crystal & case & theory & remark & result \\
\hline
S-decorated V_O near the interface between the (100) face of orthorhombic Hf$_{0.5}$Zr$_{0.5}$O$_{2}$ and amorphous SiO$_{2}$ & orthorhombic Hf$_{0.5}$Zr$_{0.5}$O$_{2}$ side, distance to interface 1 = 0.7 Å & HISS & one site in one model; the defect moves or rebonds away from this site; includes a wider rearrangement of the stack; the same calculation in HSE06 missed its lab check & transition level above valence band of orthorhombic Hf0.5Zr0.5O2 (+6/+2) 2.58 eV \\
O-vacancy defect near the Hf$_{0.5}$Zr$_{0.5}$O$_{2}$(100) (orthorhombic)/Al$_{2}$O$_{3}$ (amorphous) interface & 2.3 Å from interface 1 in a-Al$_{2}$O$_{3}$, coordinated by 3 Al & HSE06 & one site in one model; a metastable level; this method missed its lab check & transition level above valence band of orthorhombic Hf0.5Zr0.5O2 (+1/0) 3.58 eV; transition level below conduction band of orthorhombic Hf0.5Zr0.5O2 (+1/0) 1.99 eV; transition level above valence band of amorphous Al2O3 (+1/0) 3.17 eV; transition level below conduction band of amorphous Al2O3 (+1/0) 2.27 eV \\